Computed values

* PdGaAl(100) surface (I4mm), 6.7 Å slab: r2SCAN+D3(BJ)-ATM vacuum work function 4.70 eV
* hexagonal VB2(10-11) surface, 11.7 Å slab: DFT-HSE06 vacuum work function 4.50 eV [experiment: VB2 (P6/mmm): work function = 3.95 eV (thermionic constant term, thermionic emission)]
* ScTa2Ru (Immm), (010) surface, 9.0 Å film: v2-sregTM vacuum work function 4.47 eV
* Ag2Al (C2/c), (100) surface, 7.1 Å film: DFT-r2SCAN (remark: doubtful) vacuum work function 4.30 eV
* Hf2PdCu(110) surface (P4/mmm), 9.2 Å slab: SCAN+rVV10 vacuum work function 4.17 eV
* HfTiNi2(100) surface (P2_1/m), 9.5 Å slab: r2SCAN+rVV10 vacuum work function 4.08 eV
* NbIr8(110) surface (I4/mmm), 5.8 Å slab: DFT-PBEsol vacuum work function 5.23 eV
* TaSnSSe3 (Pm), 2D form, 1L: DFT (LDA) (remark: doubtful) vacuum work function 5.46 eV
* Ti5Au2Al(100) surface (I4/mmm), 10.0 Å slab: DFT-r2SCAN vacuum work function 4.06 eV
* MoRu2(110) surface (C2/m), 5.2 Å slab: DFT-r2SCAN vacuum work function 4.53 eV
* SrCrF6(11-20) surface (R-3m), 10.7 Å slab: DFT-PBEsol vacuum work function 7.04 eV
* TaNi2S3 (P2_1/m), 2D form, 1L: MS-PBEl vacuum work function 5.28 eV